Computed values

| crystal | symmetry | theory | compression modulus [GPa] |
|---|---|---|---|
| Co4P4SeS3 | R3 | PBEsol | 172 |
| InAl₃As₂Sb₂ | Cm, no. 8 | PET-MAD-S 1.6 (machine-learned potential) | 56 |
| Mg₄Zn₃Ga | P4/mmm, no. 123 | SevenNet-l3i5 (machine-learned potential) | 48 |
| Ag₂MgGeSe₂Te₂ | C2, no. 5 | PBEsol | 47 |
| IrAgCu3 | Cm | HSE06 | 156 |
| K2SiGeH6 | Pm | MACE-MPA-0+D3(BJ) (machine-learned potential) | 15 |
| MnFeIr2 | I-4m2 | PET-OMat-S (machine-learned potential) | 273 |
| ZrPtPdMg | F-43m | HSE06 | 145 |
| Sc₅Ga₃N₈ | P4mm, no. 99 | PBEsol | 211 |
| SrHgAsI | R3̄m, no. 166 | optB88-vdW | 25 |
| WZnAl2 | I4/mmm | HSE06 | 163 |
| CaPdO3 | P6322 | PBEsol | 106 |